DFT-PBEsol predicts that HfTiN2 in #156 (in the TiMoN2 lattice) has a DOS within ~0.2 eV of E_F of 0.845 states/eV per atom and a mean Fermi velocity ⟨v_F⟩ of 2.815 10⁵ m/s.
DFT-PBE gives NiCo5Nb2Ti2 in #123 (uniaxial strain ε = -1.5% along [110]) a DOS within ~0.2 eV of E_F of 1.077 states/eV per atom, a near-E_F spin polarization of 11.30 %, a maximum spin magnetic moment on a single atom of 1.142 μ_B, a ΔE vs. the undeformed cell of 1.865 meV/atom and an axial stress under uniaxial loading (tensile positive) of -2.931 GPa.
DFT-PBE gives Bi2Ni in #157 a DOS within ~0.2 eV of E_F of 0.431 states/eV per atom, an arithmetic mean of the Voigt and Reuss shear moduli of 15.00 GPa, a Hill-averaged Young's modulus of 39.98 GPa, a C11 of 85.98 GPa, a C12 of 35.50 GPa and a C13 of 24.27 GPa.
DFT-PBE gives Pd2LaGe2 in #139 (in the LaNi2Ge2 lattice) a DOS within ~0.2 eV of E_F of 0.506 states/eV per atom.
DFT-r2SCAN gives MoWP2I2 in #187 a DOS within ~0.2 eV of E_F of 0.629 states/eV per atom.
DFT-PBE predicts that L21 SnCuNi2 (uniaxial strain ε = +2.4% along [111]) has a DOS within ~0.2 eV of E_F of 0.570 states/eV per atom, a mean Fermi velocity ⟨v_F⟩ of 5.952 10⁵ m/s, a ΔE vs. the undeformed cell of 4.530 meV/atom and an axial stress under uniaxial loading (tensile positive) of 4.415 GPa.
WC predicts that WZrC2 in #25 (ε = -3% along [001], all other strain components zero) has a DOS within ~0.2 eV of E_F of 0.721 states/eV per atom and a mean Fermi velocity ⟨v_F⟩ of 3.086 10⁵ m/s.
DFT-PBE predicts that PbSnGe2 in #25 (ε = +1.6% along [001], all other strain components zero) has a DOS within ~0.2 eV of E_F of 0.215 states/eV per atom, a ΔE vs. the undeformed cell of 1.277 meV/atom and an axial stress under uniaxial loading (tensile positive) of 0.927 GPa.